DFT results

Q: What does r²SCAN+D3(BJ) give for H4NI in P4/nmm?
A: The lowest zone-centre optic mode frequency (negative when imaginary) is 50.93 cm⁻¹.